First-principles data

## 180° domain wall of (100) orientation in Hf0.5Zr0.5O2 in its polar orthorhombic Pca2_1 structure, with the tetragonal pattern kept and the polar layers shifted by half a cell, cations ordered in planes that alternate along c
r2SCAN+rVV10 results
remark: not checked against measurements; the functionals may have ended in unlike forms of the wall
domain wall energy per unit area: 434.1 mJ/m²